First-principles data

* amorphous InGaZnO4 (cooled at 270 K/ps), O atom (bonded to 1 Ga and 2 Zn; 3.78 Å from the defect) at an O vacancy (charge +2; the missing O was bonded to 2 In and 1 Zn; nearest metals Zn at 2.0 Å, In at 2.5 Å, In at 2.6 Å, Zn at 2.8 Å and Zn at 3.0 Å): HSE06 on r2SCAN geometries (remark: such values missed their lab check; a learned potential made the glass; includes a lasting rearrangement of the glass) ¹⁷O quadrupole coupling C_Q (eQV_zz/h) -3.76 MHz